Computed values

As measured, NbS2 (phase not stated) has a formation enthalpy of -1.23 eV/atom (298.15 K).
Q: What does optB86b-vdW give for 2H-NbS2?
A: The formation energy from the elements is -1.14 eV/atom.

Task: estimate the r2SCANh result for delafossite CuTaN2 in R-3m.
Answer: formation energy from the elements -0.72 eV/atom

Task: estimate the r2SCAN+U result for Hg2CoMoO6 in P1.
Answer: formation energy from the elements -1.21 eV/atom

Task: estimate the optB86b-vdW result for Pd2Pt in #12.
Answer: formation energy from the elements -0.03 eV/atom

Task: estimate the r2SCAN+D4 result for ZrTa2 in #164.
Answer: formation energy from the elements 0.14 eV/atom

Task: estimate the HSE06+D3 result for WTeSe in #186.
Answer: formation energy from the elements -0.36 eV/atom

Task: estimate the PBEsol result for AgTa3O8 in #2.
Answer: formation energy from the elements -2.51 eV/atom

Task: estimate the r2SCAN result for CsFe4Te4 in #47.
Answer: formation energy from the elements -0.36 eV/atom

Q: What does r2SCAN give for BaSrV2O6 in #194?
A: The formation energy from the elements is -2.96 eV/atom.

Task: estimate the r2SCAN result for KZn2ScO4 in #166.
Answer: formation energy from the elements -2.32 eV/atom

Q: What does r2SCAN+rVV10 give for GaGeSe in #186?
A: The formation energy from the elements is -0.44 eV/atom.

Task: estimate the r2SCAN+rVV10 result for Mn6Al5Si6 in #107.
Answer: formation energy from the elements -0.30 eV/atom

Q: What does r2SCAN give for K2Ag2US4 in C2/m?
A: The formation energy from the elements is -1.24 eV/atom.

Task: estimate the r2SCAN result for Cd2SiO4 in Fddd.
Answer: formation energy from the elements -2.07 eV/atom

Task: estimate the r2SCAN result for HfTa5C3 in #157.
Answer: formation energy from the elements -0.69 eV/atom

Task: estimate the r2SCAN+U result for PdCr2F8 in #2.
Answer: formation energy from the elements -2.57 eV/atom